Sr8N4F3 [C2/m] by r²SCAN => energy above hull (E_hull) 83 meV per atom, atomization energy per atom 4.12 eV/atom, calculated density 4.41 g/cm3
rhombohedral perovskite LAO, complex of magnesium on the aluminum site and nitrogen on the oxygen site by HSE (remark: Mg_Al–N_O(+1) is lower with its parts further apart; the host may rearrange around N_O(+2)) => complex binding energy (positive = bound) for Mg_{Al}′ + N_{O}^•• -> (Mg_{Al}-N_{O})^• 0.38 eV
Ca2GeO4 [Pnma], Sb on Ge's site, in the growth that favours it most by r²SCAN with HSE06 band edges => E_f(q = +1, E_F = E_VBM) -2.14 eV, E_f(q = 0, E_F = E_VBM) 1.36 eV, E_f(q = -1, E_F = E_VBM) 5.28 eV
Mn2RhS6 [C2/m, No. 12] by r²SCAN with spin–orbit coupling => magnetocrystalline anisotropy energy per unit volume 0.21 MJ/m³, magnetic anisotropy energy (MAE) 0.11 meV per magnetic atom, anisotropy field B_a 1.4 T, magnetic hardness parameter 1.37, BH_max limit 28 kJ/m³
8H-ZnS [P63mc], electrons by HSE06 with spin–orbit coupling => S (600 K, doping 1e+18 cm⁻³) -379 μV/K, S (600 K, doping 1e+19 cm⁻³) -192 μV/K, S (600 K, doping 1e+20 cm⁻³) -60 μV/K
P4/nmm BiOBr(001) on Imma SiB3(110) by r²SCAN+rVV10 with HSE06 band edges (remark: this method missed its lab check) => conduction band offset (BiOBr relative to SiB3) -1.72 eV
YOsB2 [Pnma] by r²SCAN => Os-site V_zz 16.6 ×10²¹ V/m², η_Q(Os) 0.76, magnitude of e²qQ/h at the Os site 344 MHz, highest pure quadrupole resonance frequency of osmium 188 MHz
GaNbO4 [C2/m], Nb on Ga's site, in the growth that favours it most by r²SCAN with HSE06 band edges (remark: further charges may be stable) => formation energy with the Fermi level at midgap -1.98 eV
PtAg6 [R-3m, No. 166] by r²SCAN => Pt-site V_zz -1.95 ×10²¹ V/m², η_Q(Pt) 0.00
Pb2ZrTiO6 (PZT 50/50) [R3m, No. 160], tungsten on the titanium site by r²SCAN with HSE06 band edges => zero-phonon line energy E_ZPL for capture of a hole by the defect with charge +1 3.08 eV, reorganisation energy λ for hole capture by a centre of charge +1 0.79 eV, average vibrational quantum for hole capture by a center of charge +1 83 meV, vertical emission energy for radiative hole capture by the +1 state 2.29 eV, FWHM at 300 K of the luminescence from hole capture by a centre of charge +1 0.63 eV
Sc3GaO [P63/mmc] by r²SCAN => electron count per formula unit in the interstitial region 0.07
high-temperature clinoenstatite (magnesium metasilicate), nitrogen on the oxygen site, 8f (0.15, 0.47, 0.88) by r²SCAN with HSE06 band edges => reorganization energy for electron capture by the q = 0 defect 1.37 eV